DFT results

With DFT (r2SCAN), we obtain for an I substitutional on S in HfSSe [P-3m1] (1 out of 8) (remark: doubtful: the moment doesn't fit the electron count, so bands are partly filled on this k-mesh) a total magnetic moment per cell of 0.555 μ_B and a highest spin magnetic moment among all atomic sites of 0.103 μ_B. Calculations on a (100) film of InGaAlAs₃ (thickness ≈ 8 Å, indexed as {100} in the underlying tetragonal cell) with DFT (PBEsol) yield an IP of 5.02 eV. Calculations on Na₃LiSb₂Nb₂O₁₂ [R3] with MACE-MPA-0 (machine-learned potential) yield an incompressibility of 127 GPa. Calculations on vacancy-ordered double perovskite Rb₂WCl₆ with DFT (PBE) yield an electronic density of states near the Fermi level (within about 0.2 eV) of 1.174 states/eV per atom. With DFT (PBEsol), we obtain for HgZnSe₂ [P3m1] an incompressibility of 56 GPa. Calculations on a sheet of vanadium(IV) selenide [P-3m1] (1 ML) with PBE+D3(BJ) (remark: not the ground state) yield an electronic density of states near the Fermi level (within about 0.2 eV) of 0.542 states/eV per atom, a near-EF spin polarization of -15.24 % and a highest spin magnetic moment among all atomic sites of 0.572 μ_B. Calculations on BeCdSn₂P₄ [I-4] with DFT (PBE) yield an incompressibility of 65 GPa. With r²SCAN+D4, we obtain for ilmenite-type silver bismuthate an electronic density of states near the Fermi level (within about 0.4 eV) of 0.656 states/eV per atom.